Simulation summary

When Ge3 La2 Pt2 in P2₁/m is calculated with DFT-HSE06, the density of states within about 0.4 eV of the Fermi level is 0.283 states/eV per atom. We ran rVV10 on a sheet of CdHgTe2 in P21/c (1 layer) and found that its mean distance to the nearest neighbour is 2.756 Å, its height between the outermost atoms is 3.985 Å and its lattice constant a is 6.388 Å. We ran DFT-PBEsol on a 2D slab of ordered HfVS₂Te₁.₅Se₀.₅ (remark: doubtful) and found that its work function is 5.05 eV. We ran DFT-PBEsol on La2 Rh1 Se1 (11-20) in R-3m (4.1 Å slab) and found that its surface energy is 0.89 J/m². When Cd substituting for In (site 2 of 4) in In4Al4P3As5 in Cm (1 in 8) is calculated with DFT (LDA) (remark: doubtful: it includes the strain energy of another functional's geometry), the substitution energy is 0.77 eV. We ran r²SCAN+D3(BJ) on a 2D slab of ordered W₀.₅Mo₀.₅S₁.₅Se₀.₅ in Pmn2₁ (3-layer-thick film) (remark: doubtful) and found that its ionization potential is 5.81 eV. When At1 Ba1 H1 (100) in P4/nmm (9.4 Å slab) is calculated with DFT-r2SCAN, the surface energy is 0.37 J/m². We ran BLYP on Au1 Pd3 Zn1 in C2/c and found that its calculated band gap is 0.00 eV. When ordered InP₀.₂₅As₀.₂₅Sb₀.₅ in Amm2 is calculated with optPBE-vdW, the formation energy is -0.13 eV per atom. When a Mg_Ga (q = 0) center in Ga2 Mg1 O6 Sn1 in P-3m1 (pure-element reservoirs, 40-atom supercell) is calculated with DFT (LDA) (remark: doubtful: it includes the strain energy of another functional's geometry), the formation energy is 0.09 eV. When an Alᵢ (q = 0) center in ordered Hf₀.₅Zr₁.₅AlC in P3m1 (pure-element reservoirs, 32-atom supercell) is calculated with PET-OMAD-S (machine-learned potential), the formation energy is -0.55 eV. We ran DFT-PBEsol on Cd1 Ga1 Pt2 in Fmmm and found that its calculated band gap is 0.00 eV. When Ag1 Pd4 (001) in Immm (13.8 Å slab) is calculated with DFT-HSE06 (remark: doubtful: it includes the strain energy of another functional's geometry), the surface energy is 1.63 J/m². When a Ga_In center (site 3 of 4) in ordered In₀.₅Al₀.₅P₀.₈₇₅As₀.₁₂₅ in Pm (1/8 substitution) is calculated with MACE-MPA-0 (machine-learned potential), the substitution energy is -0.37 eV. We ran DFT-r2SCAN on GeSi6 in R-3m and found that its lattice constant a is 3.870 Å and its lattice constant c is 66.33 Å. We ran DFT-PBEsol on Ca2 Hf1 O4 (100) in Pbam (8.5 Å slab) and found that its ionization potential is 5.65 eV. We ran DFT-r2SCAN on ordered BaCaSnAs₀.₅P₁.₅ in Cm and found that its hole mass (harmonic mean over directions) is 0.347 m_e and its energy of mixing from BaCaSnAs2 and BaCaSnP2 in the Cmc21 structure is 6.871 meV/atom. When a V_Ca (q = 0) center in Ca3 Mg4 in P6₃/m (periodic cell with 28 atoms) is calculated with DFT-r2SCAN, the density of states within about 0.4 eV of the Fermi level is 0.717 states/eV per atom. When a V_Au (q = 0) center (site 3 of 3) in Au5 Ta1 in P4/mmm (periodic cell with 24 atoms) is calculated with DFT (LDA), the density of states within about 0.4 eV of the Fermi level is 0.504 states/eV per atom. We ran DFT-HSE06 on ordered Pb₂CdS₁.₅Se₁.₅ (010) in C2/m (6.2 Å slab) and found that its calculated smallest direct gap is 0.414 eV. When Al2 O1 S5 Si2 in Cm is calculated with SevenNet-l3i5 (machine-learned potential), the bulk modulus is 66 GPa. When L10 FeNi (110) in P4/mmm (3.5 Å slab) is calculated with DFT (LDA) (remark: doubtful: it includes the strain energy of another functional's geometry), the surface energy is 3.32 J/m². We ran HISS+SOC on C2 Mo1 Ta1 V1 (11-20) in R3m (4.5 Å slab) and found that its calculated band gap is 0.00 eV. When a Se_C center (site 5 of 5) in C1 Si1 in P3m1 (1/20 substitution) is calculated with MACE-MPA-0 (machine-learned potential), the substitution energy is 2.88 eV.